DFT results

We ran r2SCAN+D3(BJ)-ATM on AgIn5S4Se4 (P-42m) and found that its electron effective mass m* is 0.16 m_0.